DFT results

## Ge2F2IBr (Cc, #9)
r2SCAN+rVV10 results
computed VBM–CBM gap: 2.77 eV

## SrTaP2O8 (C2/m, #12), (001) biaxial strain, ε = +1%
DFT-HSE06 results
computed VBM–CBM gap: 0.00 eV

## Bi3SbSe2Te4 (Pm, #6)
HSE06+D3(BJ) results
computed VBM–CBM gap: 0.33 eV

## ordered Mg0.25Hg0.25Zn0.5Te (P3m1, #156)
DFT-PBEsol results
computed VBM–CBM gap: 0.46 eV

## CaIr2B2 (calcium iridium boride) (Fddd, #70)
r2SCAN+SOC results
computed VBM–CBM gap: 0.00 eV

## RbCu3O2 (P-3m1)
PBE0-1/3 results
computed VBM–CBM gap: 4.18 eV

## Ca2O5I (C2, #5)
vdW-DF3-opt1 results
computed VBM–CBM gap: 0.00 eV

## ordered MgSn0.5Si0.5N2 (I-42m, #121), at p = 8 GPa
DFT-HSE06 results
computed VBM–CBM gap: 2.98 eV

## MgZn2CdTeSSe2 (Pm)
evGW0@r2SCAN results
computed VBM–CBM gap: 2.21 eV

## W-Pd compound WPd2 (Immm, #71), under biaxial strain of +3% in the (001) plane, other dimensions fixed
DFT-PBEsol results
computed VBM–CBM gap: 0.00 eV

## NbPdGe (P-6m2)
DFT-HSE06 results
computed VBM–CBM gap: 0.00 eV

## TaMo3CN (Imm2, #44)
DFT-HSE06 results
computed VBM–CBM gap: 0.00 eV

## ordered Hg0.5Zn0.5Te (P-4m2, #115), under biaxial strain of +3% in the (001) plane, other dimensions fixed
evGW@r2SCAN results
computed VBM–CBM gap: 0.73 eV

## RbIrS2 (rubidium iridium sulfide) (R3m, #160), at the lattice parameters of CsIrS2
DFT-PBEsol results
computed VBM–CBM gap: 1.09 eV

## Cd4BeTe5 (cadmium beryllium telluride) (R3m, #160), uniaxial strain ∥ [0001]: +2%, transverse dimensions constant
HISS+SOC results
computed VBM–CBM gap: 1.60 eV

## Fr5HBr4 (I4/m)
DFT-r2SCAN results
computed VBM–CBM gap: 3.01 eV

## Hf-Pd-Cu compound HfPdCu (I4mm, #107)
WC results
computed VBM–CBM gap: 0.00 eV

## Sr4Sb2O (I4mm, #107)
MN12-SX results
computed VBM–CBM gap: 1.65 eV

## aluminum orthoarsenate (I-4, #82)
DFT-HSE06 results
computed VBM–CBM gap: 6.51 eV

## Na2CdSiS3Te (Cm, #8)
DFT-HSE06 results
computed VBM–CBM gap: 2.29 eV

## CaCu2Sn2 (C2/m)
DFT-r2SCAN results
computed VBM–CBM gap: 0.00 eV

## SrCuO6I (P312, #149), uniaxial strain ∥ [1-100]: +1.5%, transverse dimensions constant
HISS results
computed VBM–CBM gap: 3.37 eV

## AuAlS2 (gold aluminum sulfide) (R-3m, #166), (0001) biaxial strain, ε = +1%
r2SCAN0 results
computed VBM–CBM gap: 3.50 eV

## beta-elemental tin (I41/amd, #141), -0.5% uniaxial deformation along [001]
DFT-r2SCAN results
computed VBM–CBM gap: 0.00 eV
experiment: unstrained Sn (I41/amd): band gap 0 eV (a metal, no gap)

## Zn2HgAsI3 (Pm, #6), (010) biaxial strain, ε = +2.4%
sX-LDA results
computed VBM–CBM gap: 1.30 eV

## CsNaS (P63/mmc)
DSH results
computed VBM–CBM gap: 4.23 eV

## Hf2Zr2O (hafnium zirconium oxide) (P-3m1, #164)
HSEsol results
computed VBM–CBM gap: 0.00 eV

## Pb6CdSe7 (lead cadmium selenide) (I4/mmm, #139), (110) biaxial strain, ε = -1%
DFT-HSE06 results
computed VBM–CBM gap: 0.87 eV

## Al4GeAs2Se (I-42m, #121)
RS-DDH results
computed VBM–CBM gap: 1.83 eV

## LaInSb2Te6 (Imm2, #44)
DFT-HSE06 results
computed VBM–CBM gap: 0.00 eV

## Pt-Zn compound Pt3Zn (Fmmm, #69)
DFT-HSE06 results
computed VBM–CBM gap: 0.00 eV

## Ba4PoTe3 (Pm-3m, #221), (001) biaxial strain, ε = +0.8%
B3LYP results
computed VBM–CBM gap: 2.67 eV